Calculated properties

formula	symmetry	theory	result
NaCa₂C₃H	#127	r²SCAN	me* (∥ ab) 1.8 mₑ; electron m* (∥ c) 0.49 mₑ
IrSbS	#14	r²SCAN	effective electron mass in the b direction 0.53 mₑ; effective mass of electrons at an angle of 4° to the crystallographic a axis 0.64 mₑ; effective electron mass at 4° to the ab-plane normal 1.1 mₑ
messelite (Ca₂Fe(PO₄)₂·2H₂O)	-	r2SCAN+U	effective electron mass in the b direction 23 mₑ
KLiBe₂As₂	#164	r²SCAN	me* (∥ ab) 0.55 mₑ; electron m* (∥ c) 0.87 mₑ
Li2HfSe2S	Immm	r²SCAN	effective electron mass in the b direction 0.30 mₑ; electron effective mass along a 0.35 mₑ; electron m* (∥ c) 2.2 mₑ
Fr₃K(SeO₃)₂	#164	r²SCAN	me* (∥ ab) 3.2 mₑ; electron m* (∥ c) 2.8 mₑ
LiAg₂IBr₆	#1	r2SCAN+rVV10	[1−11]-direction electron mass 0.47 mₑ; electron m* at 9° relative to [110] 3.5 mₑ; electron m* at 16° relative to [1−1−1] 16 mₑ
C₁₆H₂₈Cu₄I₄N₄O₂S₂	#2	r2SCAN+rVV10	me* (16° from [001]) 1.3 mₑ; mn* at 13° to the bc-plane normal 2.6 mₑ; electron m* at 29° relative to [1−1−1] 4.5 mₑ